| crystal | symmetry | case | theory | remark | result |
|---|---|---|---|---|---|
| Ta4N5 | I4/m | bound B–vacancy pair, with the vacancy on the Ta site,, B next to 3 N, including the vacancy's formation, B taken from α-rhombohedral B, removed Ta referred to the pure element | r2SCAN meta-GGA | not checked against measurements | energy of solution ΔE_sol (ZPE not included) 2.77 eV |
| PtAl2 | Fm-3m | fluorite-type structure, in tension along [210], other stresses relaxed | r2SCAN meta-GGA | past the first instability in r2SCAN | elastic strain energy per atom under a tensile strain of 10% 58.7 meV atom⁻¹; elastic strain energy per atom under a tensile strain of 12.5% 89.1 meV atom⁻¹; elastic strain energy per atom under a tensile strain of 15% 124.9 meV atom⁻¹; elastic strain energy per atom under a tensile strain of 17.5% 166.4 meV atom⁻¹; elastic strain energy per atom under a tensile strain of 20% 213.3 meV atom⁻¹; elastic strain energy per atom under a tensile strain of 22.5% 265.0 meV atom⁻¹ |
| rutile TiO2 | - | Pd_Ti center, net spin 2 μB at charge +2 and 1 μB at charge +1 | HISS | the same atoms are lower as another defect; depends on the cell's size; the host also self-traps holes; such values missed their lab check | vertical valence-band-to-defect transition energy, initial charge +2 1.99 eV |
| hydroxylated β-Ga2O3(010) with 5.8 terminal and 5.8 bridging OH/nm² | - | reaction OH* + N2H4 → NHNH2* + H2O (surface group's replacement), 1.37 nm² cell | rev-vdW-DF2//r2SCAN+rVV10 | not checked against measurements; the barrier may be largely the molecule's release from another site | energy barrier measured from the adsorbed state 1.08 eV; transition state energy with respect to the isolated reactants -0.28 eV; E_b,rev referenced to the adsorbed products 0.02 eV |
| gaseous Nb(O)Et3 | - | name: triethyloxoniobium | B2GP-PLYP-D3(BJ)//ωB97X-D3(BJ) | not checked against measurements | vertical ionization potential 9.15 eV; adiabatic ionization energy (AIE) including structural rearrangement of the cation 7.84 eV; EA_v -0.14 eV; adiabatic electron affinity 0.51 eV; vertical detachment energy of the anion 0.93 eV |
| (10-14) surface of CoCl2 with one extra CoCl2 unit | - | reaction Co(DME)* + 2 Cl* → CoCl2(DME)(g) (DME = 1,2-dimethoxyethane) at the added Co atom (originally bonded to 4 Cl), 1.49 nm² cell | HSE06-D3(BJ)//r2SCAN+rVV10 | not checked against measurements | ΔE_des of the etch product 1.72 eV |
| reaction Mo(C6H6)2* → Mo(cyclo[CCHCHCHCHCH])(C6H6)* + H* on Si-terminated tetragonal MoSi2(112) precovered with 19.4 Mo per nm² | - | 1.65 nm² cell | optB88-vdW//rev-vdW-DF2 | the same calculation in rev-vdW-DF2 missed its lab check on clean surfaces' barriers; the barrier may be far too high, as the path may not begin at the reactant's lowest pose; the surface itself rearranges | transition-state energy relative to the gas-phase reactant -4.73 eV |
| cluster of 4 platinum atoms on an octahedrally coordinated (1T) PtSe2 monolayer | - | lowest form found, unreacted with the surface | r2SCAN+rVV10 | this method missed its lab check; rests on an intact structure that is metastable against reacting with the surface | energy per atom to break the cluster up completely into isolated adatoms on the surface 0.97 eV; energy required to detach a single atom from the cluster onto the bare surface as an isolated adatom 1.87 eV; formation energy per atom with respect to bulk metal 2.02 eV; per-atom atomisation energy of the adsorbed cluster into gas-phase atoms, leaving the clean slab 4.09 eV; E_frag (2 + 2 atoms, fragments adsorbed) 2.41 eV |
| gaseous TeMe(NiPr2) | - | name: (diisopropylamido)(methyl)tellurium | binary-encounter-Bethe (BEB) theory on Hartree-Fock orbitals with an ωB97M-V threshold | not checked against measurements | total ionization cross section at an incident electron energy of 8 eV 0.168 Å²; total ionization cross section at an incident electron energy of 10 eV 1.11 Å²; total ionization cross section at an incident electron energy of 12 eV 2.17 Å²; total ionization cross section at an incident electron energy of 15 eV 4.55 Å²; total ionization cross section at an incident electron energy of 20 eV 10.2 Å²; total ionization cross section at an incident electron energy of 30 eV 18.4 Å² |
| Ge(111), with one H on each top Ge atom | - | etch step (*Ge)3GeBr + H2O(g) → (*Ge)2GeBr(OH) + *GeH (H2O breaking the Ge-Ge back bond), 1.25 nm² cell | RPBE//r2SCAN+rVV10 | r2SCAN+rVV10 missed its lab check on barriers | energy barrier from the adsorbed state 2.55 eV; TS energy relative to separated reactants 2.53 eV; activation barrier in the reverse direction 1.15 eV |
| the reaction CH3CH2OH* → CH2CH2OH* + H* on Ru(0001) precovered with 0.6 cymene per nm² | - | 1.59 nm² cell, cymene: p-cymene | rev-vdW-DF2 | not checked against measurements | ΔE of reaction with adsorbates at infinite separation -0.11 eV |
| H loss from adsorbed Si3H8 to give SiH3SiH2SiH2* and H* on the Ni/Si termination of NiSi(111) after preadsorption of 8.6 CO/nm² | - | 1.16 nm² cell | rev-vdW-DF2 | this method missed its lab check on clean surfaces' barriers; the surface itself rearranges; the layer rearranges into a higher form than its reference, and a lower one may exist; the saddle is mainly another motion than the bond's breaking | activation barrier relative to the adsorbed reactant 1.08 eV; E_TS − E(separately adsorbed products) 1.59 eV; transition-state energy relative to the gas-phase reactant 0.63 eV |
| α-cristobalite SiO2(101) slab bearing 4.9 single silanols (≡Si-OH) per square nanometer of surface | - | band of the rock of CH3 bonded to Si (mixed with the antisymmetric Si-C stretch of CH3 bonded to Si; the 2nd highest in wavenumber of 3 such; 2 modes per cell) at the reacting site after the step Hf-O-H* + SiMe3(NMe2) → Hf-O-SiMe3* + HNMe2 (earlier: HfCl4 binds at O-H and loses Cl as HCl, then H2O replaces the grafted group's Cl with OH, releasing HCl (three times)), 1.6 nm² cell | DFT (PBEsol) | not checked against measurements; another conformer than in r2SCAN+rVV10; a dipole slope is far from the other methods'; the product may have lower forms | I_IR per cell (E ⊥ surface) 18 km/mol |
| thermal ALD of Ni on Ni(111) from NiCp(NO), then NH3, then H2 | - | doses: 10 Pa for 2 s then 100 Pa for 10 s then 100 Pa for 10 s, with 5 s purges | a mean-field microkinetic model on RPBE//rev-vdW-DF2 (worse than guessing on published processes) | this model missed its lab check; the model has no sink for the precursor's carbon, so any that stays limits growth; self-limited growth | net Ni growth per cycle at 200 °C 0.15 atoms/nm²; net Ni growth per cycle at 300 °C 1.4 atoms/nm²; net Ni growth per cycle at 400 °C 2.9 atoms/nm² |
| hydroxylated monoclinic HfO2(-111), with 2.3 terminal OH and 2.3 bridging OH per nm² | - | reaction O-H* + MoCl5 → O-MoCl4* + HCl (first ligand exchange), 1.31 nm² cell | rev-vdW-DF2//r2SCAN+rVV10 | not checked against measurements; other bonds change too | E_ads of the unreacted molecule (negative = bound) -2.58 eV |
| manganese cluster containing 6 atoms, supported on aluminum(111) | - | unreacted with the surface | r2SCAN+rVV10 | this method missed its lab check; a larger cell may hold a lower, longer shape; rests on an intact structure that is metastable against reacting with the surface | total energy difference, heaped or upright configuration minus flat-lying configuration 0.21 eV |